Calculated properties

formula & symmetry & functional & remark & result \\
\hline
Pt2Si3 & P63/mmc & DFT-r2SCAN & - & calculated electronic band gap 0.0 eV \\
Er$_{7}$Au$_{2}$ & C2/c, no. 15 & DFT-r2SCAN & 4f moments left out; the magnetic order is undecided & net magnetic moment μ 0.1 μB per atom \\
triclinic CsAgAs2O6 & #1 & DFT-r2SCAN & - & ΔE$_{f}$ -1.3 eV/atom \\
Li$_{2}$PbO$_{2}$ & P2$_{1}$/m, no. 11 & DFT-HSE06 & - & calculated smallest direct gap 3.78 eV \\